a-Ga-Zn-O (cation ratio Ga:Zn = 1:1), Zn atom (with a share of the trapped electrons; neighbours O at 1.95, 2.04 and 2.34 Å; nearest metal Ga at 2.41 Å; 2.73 Å from the defect) at interstitial H (charge -1; as a hydroxyl; nearest metals Zn at 2.2 Å, Ga at 2.5 Å, Zn at 2.5 Å, Zn at 2.7 Å and Ga at 3.0 Å) by r2SCAN (remark: not checked against measurements; a learned potential made the glass; metals trap two of the electrons; without the cell's charged background, about 0.2 eV higher per unit of positive charge; with the core hole its sign may differ) -> initial-state contribution to the Zn 1s binding energy shift from the average over Zn atoms in the defect-free film 0.28 eV, initial-state ΔBE(Zn 1s) vs. the same atom without the defect 0.22 eV
amorphous In-Zn oxide (In:Zn = 1:3), Zn atom (bonded to 3 O and 1 H; to 4 O without the defect; 1.68 Å from the defect) at an O vacancy holding one H (charge -1; as H on metal; the missing O was bonded to 1 In and 3 Zn; nearest metals In at 1.7 Å, Zn at 1.9 Å, Zn at 2.0 Å, Zn at 2.2 Å and Zn at 3.1 Å) by r2SCAN (remark: not checked against measurements; a learned potential made the glass; it may ionize in a larger cell; metals trap two of the electrons, and in HSE06 such forms are almost never as stable as charge +1; without the cell's charged background, about 0.2 eV higher per unit of positive charge; with the core hole its sign may differ) -> initial-state contribution to the Zn 1s binding energy shift from the average over Zn atoms in the defect-free film 0.25 eV, initial-state ΔBE(Zn 1s) vs. the same atom without the defect -0.28 eV